Calculated properties

DFT-r2SCAN gives TaWMoN3 (space group R3) a density of states N(E) averaged over approximately EF ± 0.2 eV of 0.478 states/eV per atom.